compound, space group, system, method, remark, result
Pt(111) with a terrace F coverage of 3.7 nm⁻², -, "etch step *PtF + *F → PtF2(g) (the Pt is an adatom, and takes F from the terrace), 1.07 nm² surface cell", RPBE//r²SCAN+rVV10, not checked against measurements; its electronic state is in doubt; the open-shell product is less sure; the product is barely a minimum, desorption energy of the gaseous product 1.18 eV
NbN, P-6m2, -, r²SCAN, -, mean Bader charge of Nb 1.59 e; mean Bader charge of N -1.59 e
IrGe4, P3121, r2SCAN structure, r²SCAN + spin-orbit coupling + Boltzmann transport with a constant relaxation time, the same calculation in r2SCAN missed its lab check on Hall coefficients for a constant mean free path; so anisotropic that a polycrystal's value can lie far from the mean, ordinary weak-field Hall coefficient at 295 K (negative if electron-like) (field along a) 9.81 ×10⁻¹⁰ m³/C; ordinary weak-field Hall coefficient at 295 K (negative if electron-like) (field along c) 43.0 ×10⁻¹⁰ m³/C; ordinary weak-field Hall coefficient at 295 K (negative if electron-like) (averaged over directions) 20.9 ×10⁻¹⁰ m³/C
"thermal ALD of Al3Sc on Al/Sc-terminated Al3Sc(111) from Sc(Me-amd)3, then AlCl3, then H2", -, "doses: 10 Pa for 2 s then 100 Pa for 10 s then 100 Pa for 10 s, with 5 s purges, Me-amd: N,N'-dimethylacetamidinate", a mean-field microkinetic model on optB88-vdW//rev-vdW-DF2 (worse than guessing on published processes), "this model missed its lab check; the precursor already loosens a ligand as it lands; the model has no sink for the precursor's carbon, so any that stays limits growth; saturation is unsure, as dense layers rebuild the surface; no growth of Al3Sc, with solid ScN favoured; that may be false, as this functional puts deposition too far uphill; not yet steady", net Al growth per cycle (100 °C) 0.0057 atoms/nm²; net Sc growth per cycle (100 °C) 0.00 atoms/nm²; net Al growth per cycle (200 °C) -0.022 atoms/nm²; net Sc growth per cycle (200 °C) 0.00 atoms/nm²; net Al growth per cycle (300 °C) -0.16 atoms/nm²; net Sc growth per cycle (300 °C) -0.052 atoms/nm²
"Y,F-codoped polar orthorhombic ZrO2 (Pca2₁) with Y on 6.25% of cation sites and F on 3.12% of anion sites", -, "unstressed, one Zr30Y2O62F2 SQS, uniform polarization inversion, polar → tetragonal → reversed polar", r²SCAN, not checked against measurements, "switching barrier 42.1 meV per formula unit; energy of the reversed state relative to the start, with the dopants left in place 10.6 meV per formula unit; spontaneous polarization (half the charge switched along c) 47.8 μC/cm²"
amorphous InGaZnO4 generated with a cooling rate of 3 K/ps, -, "Zn atom (bonded to 5 O; 3.56 Å from the defect) at an O vacancy holding one H (charge -1; as H on metal; the missing O was bonded to 2 In, 1 Ga and 1 Zn; nearest metals Zn at 1.7 Å, Ga at 1.7 Å, In at 2.0 Å, In at 2.3 Å and Zn at 3.2 Å)", LAK on r²SCAN geometries, "such values missed their lab check; a learned potential made the glass; it may ionize in a larger cell; metals trap two of the electrons, and in HSE06 such forms are almost never as stable as charge +1", quadrupole coupling C_Q of ⁶⁷Zn 13.4 MHz
RuTi, Pm-3m, "W migration by the vacancy mechanism, on Ti's site, paired with a vacancy of Ti", PBEsol on r²SCAN geometries, not checked against measurements; activation energies built on it missed their lab check, migration barrier (in all three dimensions) 3.76 eV; top of the highest hop in which the guest moves (above the lowest guest-vacancy pair) 3.76 eV
the gas-phase reaction MoO2Br → MoO2 + Br, -, -, optB88-vdW//PBE0-D3(BJ), not checked against measurements, reaction enthalpy at 298 K 386.8 kJ/mol
single gas-phase pair of neutral Kr and Hf atoms, -, "energies in the center-of-mass system, collision at zero impact parameter, lowest state found", scalar-relativistic MP2, "not checked against measurements; lacks spin-orbit coupling, which matters here", distance of closest approach (at 1 eV) 2.470 Å; distance of closest approach (at 3 eV) 2.134 Å; distance of closest approach (at 10 eV) 1.801 Å; distance of closest approach (at 30 eV) 1.497 Å; distance of closest approach (at 100 eV) 1.185 Å
precursor complex in the gas-phase ligand metathesis of Zn(C2H5)2 with Al(CH3)3 giving Zn(C2H5)(CH3) and Al(C2H5)(CH3)2, -, spin singlet, r²SCAN-D4//ωB97X-D3(BJ), not checked against measurements, enthalpy at 298 K relative to the separated reactants -46.6 kJ/mol
a-Si3N4 with 4.3 NH2/nm² and 4.3 NH/nm², -, "reaction [C2H3O2]* + Mo(PhEt)2 → [C2H3O2]Mo(PhEt)* + PhEt (Mo(PhEt)2 = bis(ethylbenzene)molybdenum) at a full inhibitor layer of acetic acid (bound by AcOH + NH2* → C2H3O2* + NH3; 4.3 per nm²), in-plane cell area 1.16 nm², pressure of the gas 10 Pa", transition-state theory on r²SCAN+rVV10, "not checked against measurements; from a constrained structure, not a true saddle; its edge-sharing tetrahedra may be unusually reactive; one patch of a glass that a learned potential made; the slab has a lower form; the top may be a constrained point on the way into the layer; with estimated vibrations", log10 of the reverse rate constant in s⁻¹ (250 °C) 5.6; log10 of the reaction probability per collision (250 °C) -22.9
"calcium-doped ZrO2 in the polar Pca2_1 phase, Ca on 3.12% of cation sites with compensating V_O on 1.56% of O sites", -, "single-domain (001) epitaxial film at -3% in-plane biaxial strain, single Zr31CaO63 SQS, 1 ∥ long axis, 3 ∥ polarization defined relative to the fluorite phase", GGA-PBEsol, not checked against measurements, elastic constant C11 428 GPa; elastic constant C22 359 GPa; elastic constant C33 401 GPa; elastic constant C23 154 GPa; elastic constant C13 146 GPa; elastic constant C12 212 GPa
C2H5OH(ads) on clean Ti(0001), -, "molecular adsorption, coverage 0.84 nm⁻²", rev-vdW-DF2, "the same calculation in r2SCAN+rVV10 missed its lab check; the program warned about an electronic state; at best metastable, as a reacted form is lower in r2SCAN+rVV10", adsorption energy (negative if bound) -1.14 eV
MoO2Cl2 + H2 → MoH(O)(OH)Cl2 addition transition state in the gas phase, -, singlet pathway, ωB97X-D3(BJ), -, H-H distance (breaking bond) 1.10 Å; H-H Mayer bond order (breaking bond) 0.32; Mo-H distance (forming bond) 1.83 Å; Mo-H Mayer bond order (forming bond) 0.61; H-O distance (forming bond) 1.23 Å; H-O Mayer bond order (forming bond) 0.41
wurtzite Al0.75Sc0.25N with Ga on 8.33% of the cation sites, -, "(0001) film at +2% biaxial strain, one quasi-random Al32Sc12Ga4N48 cell, single domain", GGA-PBEsol, not checked against measurements, elastic constant C11 290 GPa; elastic constant C12 129 GPa; elastic constant C13 123 GPa; elastic constant C33 183 GPa; elastic constant C44 107 GPa
"Mo(CO)5* on a-TiO2 (4.1 OH/nm², formed via Mo(CO)6 → Mo(CO)5* + CO)", -, "reaction Mo(CO)5* + H2 → Mo(CO)4(H2)* + CO, 1.46 nm² supercell", r²SCAN+rVV10, one patch of a glass that a learned potential made, Mo-H distance at the transition state (a bond that the reaction forms) 3.03 Å; Mo-C distance at the transition state (a bond that the reaction breaks) 3.32 Å; lower bound on the transition state's imaginary frequency 98 cm-1